formula, space group, functional, remark, shortest distance from W to its first shell of neighbours [Å]
ordered W0.5Mo0.5O3, P4mm, PBE, doubtful, 1.761